{"compound": "Ga30Au4PtY5", "space_group": "P4/m", "method": "r2SCAN", "lowest optical phonon frequency [cm-1]": 20, "maximum phonon frequency ω_max at the Gamma point (no NAC) [cm-1]": 272, "in-phase vibration frequency of Y and its periodic replicas [cm-1]": 67}
{"compound": "W4Gd2O15", "space_group": "P21/c", "method": "r2SCAN", "lowest optical phonon frequency [cm-1]": 41}
{"compound": "Sr2CrVO6", "space_group": "Fm-3m", "method": "r2SCAN+U", "lowest optical phonon frequency [cm-1]": 76}
{"compound": "β-ferrous sulfate", "method": "r2SCAN+U", "lowest optical phonon frequency [cm-1]": 67}
{"compound": "Ra2BaNiO4", "space_group": "P4/nmm", "method": "r2SCAN+U", "lowest optical phonon frequency [cm-1]": 30}
{"compound": "johannsenite (MnCaSi2O6)", "method": "r2SCAN+U", "lowest optical phonon frequency [cm-1]": 100}
{"compound": "iron vanadate", "space_group": "C2/m", "method": "r2SCAN+U", "lowest optical phonon frequency [cm-1]": -31}
{"compound": "NiNb2O6", "space_group": "P42/mnm", "method": "r2SCAN+U", "lowest optical phonon frequency [cm-1]": -101}
{"compound": "Pb2Te3", "space_group": "C2/c", "method": "r2SCAN+rVV10", "lowest optical phonon frequency [cm-1]": 19, "frequency of the highest optical mode at the Γ point (LO–TO splitting included) [cm-1]": 164}
{"compound": "perovskite sodium manganese trifluoride", "method": "r2SCAN+U", "lowest optical phonon frequency [cm-1]": 11}
{"compound": "Mo4RhCr3Cu6O24", "space_group": "R-3", "method": "r2SCAN", "lowest optical phonon frequency [cm-1]": 94}
{"compound": "Mo5W7Gd8O48", "space_group": "P1", "method": "r2SCAN", "lowest optical phonon frequency [cm-1]": 31}